DFT results

DFT-r2SCAN predicts that diffusion of the pair of substitutional Mn and a vacancy on Si sites along the coincidence interface of tetragonal MoSi2(110) with Ti-terminated TiN(111) (matched at 4:9 surface cells, rotated by 0.1°, TiN strained by 0.9% and 0.6%) (remark: this method missed its lab check; an idealized interface) has an E_seg relative to the same defect in bulk MoSi2 (negative = bound) of -1.22 eV. DFT-r2SCAN gives diffusion of the pair of substitutional Cl and a vacancy on Si sites along the coincidence interface of tetragonal MoSi2(110) with Si-terminated 3C-SiC(111) (lattices matched 4:9 by surface cells, in-plane rotation 0.1°, SiC lattice strained to fit by -2% and -2.3%) (remark: this method missed its lab check; an idealized interface) an E_seg relative to the same defect in bulk MoSi2 (negative = bound) of -3.28 eV.